According to DD-PBE0, hydrogen interstitial (H_i) in a-In-W-Zn-O with In:W:Zn = 3:1:2 (remark: a learned potential made the glass; not checked against measurements; single trapped electrons weren't searched, and may be lower in hybrids) has a standard deviation over sites of the transition level (+1/-1) of 0.24 eV, a standard deviation over sites of the transition level (+1/-1, after any downhill hop at each charge) of 0.25 eV and a standard deviation over sites of the transition level (+1/-1, counting only the hydride at -1) of 0.23 eV. According to DD-PBE0, O vacancy in amorphous In–Mg–Zn–O with a cation ratio In:Mg:Zn of 3:1:2 (remark: a learned potential made the glass; not checked against measurements; leaves out sites that trap nothing; some of its traps are shallow in r2SCAN, and may ionise in a larger cell) has a standard deviation over sites of the transition level (+2/0) of 0.28 eV, a standard deviation over sites of the transition level (+2/0, after any downhill hop at each charge) of 0.15 eV and a standard deviation over sites of the transition level (+2/0, with both charges kept at one site) of 0.23 eV. According to HISS, V_O in a-SnO2 (remark: a learned potential made the glass; not checked against measurements; some of its traps are shallow in r2SCAN, and may ionise in a larger cell; at some sites another trap is over 1 eV lower) has a standard deviation over sites of the transition level (+2/0) of 0.65 eV, a standard deviation over sites of the transition level (+2/0, after any downhill hop at each charge) of 0.59 eV and a standard deviation over sites of the transition level (+2/0, with both charges kept at one site) of 0.60 eV. At the HSE06 level, N on O's site in amorphous In-Ga-Zn oxide (In:Ga:Zn = 1:1:4) (remark: a learned potential made the glass; not checked against measurements, and a related check on crystals missed) shows a standard deviation over sites of the transition level (+1/-1) of 0.22 eV and a standard deviation over sites of the transition level above valence band (+1/-1) of 0.20 eV. According to HSE06, oxygen vacancy in amorphous gallium–tin oxide (Ga:Sn atomic ratio 1:1) (remark: a learned potential made the glass; not checked against measurements; the RPA puts such levels lower in energy; some of its traps are shallow in r2SCAN, and may ionise in a larger cell; at some sites another trap is over 1 eV lower) has a standard deviation over sites of the transition level (+2/0) of 0.57 eV, a standard deviation over sites of the transition level (+2/0, after any downhill hop at each charge) of 0.58 eV and a standard deviation over sites of the transition level (+2/0, with both charges kept at one site) of 0.47 eV. According to DD-PBE0, oxygen vacancy in amorphous indium–aluminum oxide (In:Al atomic ratio 2:1) (remark: a learned potential made the glass; not checked against measurements; leaves out sites that trap nothing; some of its traps are shallow in r2SCAN, and may ionise in a larger cell) has a standard deviation over sites of the transition level (+2/0) of 0.44 eV, a standard deviation over sites of the transition level (+2/0, after any downhill hop at each charge) of 0.23 eV and a standard deviation over sites of the transition level (+2/0, with both charges kept at one site) of 0.28 eV. At the DD-PBE0 level, interstitial H in amorphous In-Al-Zn oxide (In:Al:Zn = 3:1:2) (remark: a learned potential made the glass; not checked against measurements; some of its traps are shallow in r2SCAN, and may ionise in a larger cell) shows a standard deviation over sites of the transition level (+1/-1) of 0.22 eV and a standard deviation over sites of the transition level (+1/-1, after any downhill hop at each charge) of 0.19 eV. At the DD-PBE0 level, the F_O defect in amorphous Ga2O3 (remark: a learned potential made the glass; not checked against measurements) shows a standard deviation over sites of the transition level (+1/-1) of 0.18 eV. According to r²SCAN, O at an interstitial site in amorphous Ga-Zn oxide (Ga:Zn = 1:1 at. ratio) (remark: a learned potential made the glass; not checked against measurements, and a related check on crystals missed) has a standard deviation over sites of the transition level (0/-2) of 0.19 eV and a standard deviation over sites of the transition level above valence band (0/-2) of 0.21 eV. At the DD-PBE0 level, oxygen vacancy in amorphous indium–niobium oxide (In:Nb atomic ratio 5:1) (remark: a learned potential made the glass; not checked against measurements; single trapped electrons weren't searched, and may be lower in hybrids; some of its traps are shallow in r2SCAN, and may ionise in a larger cell; at some sites another trap is over 1 eV lower) shows a standard deviation over sites of the transition level (+2/0) of 0.44 eV and a standard deviation over sites of the transition level (+2/0, after any downhill hop at each charge) of 0.51 eV. According to DD-PBE0, H at an interstitial site in amorphous In-W oxide (In:W = 5:1 at. ratio) (remark: a learned potential made the glass; not checked against measurements; single trapped electrons weren't searched, and may be lower in hybrids) has a standard deviation over sites of the transition level (+1/-1) of 0.19 eV, a standard deviation over sites of the transition level (+1/-1, after any downhill hop at each charge) of 0.19 eV and a standard deviation over sites of the transition level (+1/-1, counting only the hydride at -1) of 0.20 eV. According to HSE06, O vacancy in amorphous In–Ga–Zn–O with a cation ratio In:Ga:Zn of 2:1:1 (remark: a learned potential made the glass; not checked against measurements; the RPA puts such levels lower in energy; some of its traps are shallow in r2SCAN, and may ionise in a larger cell) has a standard deviation over sites of the transition level (+2/0, after any downhill hop at each charge) of 0.29 eV. At the HSE06 level, oxygen vacancy in amorphous indium–lanthanum oxide (In:La atomic ratio 5:1) (remark: a learned potential made the glass; not checked against measurements; the RPA puts such levels lower in energy; some of its traps are shallow in r2SCAN, and may ionise in a larger cell; at some sites another trap is over 1 eV lower) shows a standard deviation over sites of the transition level (+2/0) of 0.46 eV, a standard deviation over sites of the transition level (+2/0, after any downhill hop at each charge) of 0.47 eV and a standard deviation over sites of the transition level (+2/0, with both charges kept at one site) of 0.49 eV.